r2SCAN+rVV10 gives Cd1 P1 (space group Pbca, orthorhombic) a shear elastic modulus of 33 GPa and a modulus of elasticity in tension of 86 GPa.